Computed values

According to r²SCAN+SOC, Cs2Rb3KCl6 [C2/m] has a bandgap (r2SCAN, SOC included) of 5.57 eV.

According to r²SCAN+SOC, C12H11BrO2 [P2_1] has a bandgap (r2SCAN, SOC included) of 3.38 eV.

At the r²SCAN+SOC level, Fr2GeP2 [Ibam] shows a bandgap (r2SCAN, SOC included) of 1.31 eV.

At the r²SCAN+SOC level, PdSe2O5 [C2/c] shows a bandgap (r2SCAN, SOC included) of 1.23 eV.

At the r²SCAN+SOC level, BaUSi2O8 [Cmcm] shows a bandgap (r2SCAN, SOC included) of 2.48 eV.

According to r²SCAN+SOC, C14H20N2S2 [P-1] has a bandgap (r2SCAN, SOC included) of 3.22 eV.

According to r²SCAN+SOC, Al2Se2S [Imm2] has a bandgap (r2SCAN, SOC included) of 2.67 eV.

According to r²SCAN+SOC, Fr2RbH3 [I4/mmm] has a bandgap (r2SCAN, SOC included) of 2.48 eV.

According to r²SCAN+SOC, SrMgSn2Se4 [P2/m] has a bandgap (r2SCAN, SOC included) of 0.56 eV.

According to r²SCAN+SOC, C24H28B2N4Ni [P-1] has a bandgap (r2SCAN, SOC included) of 2.28 eV.

At the r²SCAN+SOC level, RbPbAsCl6 [P312] shows a bandgap (r2SCAN, SOC included) of 3.17 eV.

According to r²SCAN+SOC, C13H18ClNO [P-1] has a bandgap (r2SCAN, SOC included) of 3.63 eV.

At the r²SCAN+SOC level, Cs2LiCaBr5 [Cmc2_1] shows a bandgap (r2SCAN, SOC included) of 4.82 eV.

According to r²SCAN+SOC, Cs2TeSe4 [C2/m] has a bandgap (r2SCAN, SOC included) of 1.17 eV.

At the r²SCAN+SOC level, LiP4N7 [Pmn2_1] shows a bandgap (r2SCAN, SOC included) of 4.82 eV.

According to r²SCAN+SOC, CsCdScSe3 [P2_1/m] has a bandgap (r2SCAN, SOC included) of 1.98 eV.